Ga2PtY [Cmcm, #63] | r²SCAN | real permittivity ε′ at 633 nm 0.47 | ε2 at 633 nm 23
WCaF6 [R-3, #148] | r2SCAN+U | effective mass of electrons in the (001) plane 25 m₀ | electron effective mass along the c axis 9.9 m₀
Al3Ni2Ba [Cmcm, #63] | r²SCAN | shortest Ni–Al distance 2.44 Å | shortest Ba–Al distance 3.32 Å
C14 Laves phase TiFe2 [P63/mmc] | HSE06 | calculated electronic band gap 0.00 eV
MgZn6Mn12O24 [P1] | HSE06 | calculated direct gap Eg^dir 2.44 eV
ScCaTlCl6 [P-31c, #163] | r2SCAN+SOC | valence-band spin splitting Δv 0.00 meV | coefficient α of the SOC-induced valence-band spin splitting 0.00 eV Å | conduction-electron spin splitting 0.00 meV | conduction-band spin-splitting coefficient α 0.00 eV Å
Li3Tb2YSe6 [C2/m] | r²SCAN | energy spacing of the two uppermost valence bands 0.05 eV
Pd2Zr4N [Fd-3m, #227] | r²SCAN | formation enthalpy -1.01 eV/atom